orthorhombic ZrRhIrCu [Pmmm]
functional: r²SCAN
ΔHf: -0.62 eV/atom

monoclinic Li4ScUO6 [C2]
functional: r2SCAN+U
ΔHf: -2.94 eV/atom